First-principles data

Crystal; Symmetry; Case; Method; Remark; Result
YSiGeNbS8; I-4m2, tetragonal; (001) biaxial strain, ε∥ = -3%, ε⊥ = 0; GGA-PBE; -; calculated lowest direct bandgap 0.846 eV
B6Sb; R-3m; -; GGA-PBEsol; -; static k value 9.4
In3GaSe3S; P3m1; +1.6% biaxial strain in the (0001) plane; PBE+D3(BJ); -; "E(ε) − E(0) 3.405 meV atom⁻¹; average in-plane normal stress (+ tensile, − compressive) 1.272 GPa"
ZrCd2; Fd-3m, cubic; -; GGA-PBEsol; -; "ν (Hill average) 0.295; longitudinal wave velocity of the polycrystalline aggregate 4.361 km/s; speed of sound (shear waves, polycrystal) 2.351 km/s; θD from elastic constants 283.6 K"
CrBr2 (chromium(II) bromide); P-3m1, trigonal; P = 3 GPa; PET-OMat-S (machine-learned potential); doubtful: it includes the strain energy of another functional's geometry; ΔH relative to C2/m 23.89 meV atom⁻¹
TaNbN2; P-6; -3% biaxial strain in the (0001) plane; GGA-PBEsol; -; "unit cell dimension a 5.028 Å; unit-cell parameter c 5.881 Å; volumetric mass density 11.68 g/cm3; average nearest-neighbor distance 2.040 Å; distance from nitrogen to the closest atom in its first coordination shell 1.995 Å; distance from N to its farthest first-shell neighbor 2.133 Å"
AuZn2Sn2; Ccc2; -; GGA-PBE; -; E_f 0.00 eV per atom
Mg2PBr; P3m1; -; GGA-PBE; -; V/N 23.4 Å³/atom
HgZnSe2; P3m1; -; LDA; doubtful; "shear modulus (VRH average) 19.69 GPa; modulus of elasticity (Hill average) 53.37 GPa; elastic constant C11 83.92 GPa; elastic constant C12 50.09 GPa; elastic constant C13 43.62 GPa; elastic constant C33 115.4 GPa"
CoAuSi2; Pmn21, orthorhombic; -3.6% strain along [100], no Poisson relaxation; GGA-PBE; -; "N(E) within ~0.2 eV of EF 0.352 states/eV per atom; uniaxial tensile stress (negative in compression) -7.801 GPa"
BaMnPBi; I4/mmm; -; GGA-PBE; -; "volumetric mass density 6.511 g/cm3; average nearest-neighbor distance 2.890 Å; unit cell dimension a 4.361 Å; unit-cell parameter c 23.18 Å; average distance from the P site to its 4 nearest neighbors 2.481 Å"
FeCoNi; P3m1, trigonal; at the lattice parameters of FeCoPd; GGA-PBEsol; -; "average nearest-neighbor distance 2.555 Å; average distance from the Ni site to its 12 nearest neighbors 2.593 Å"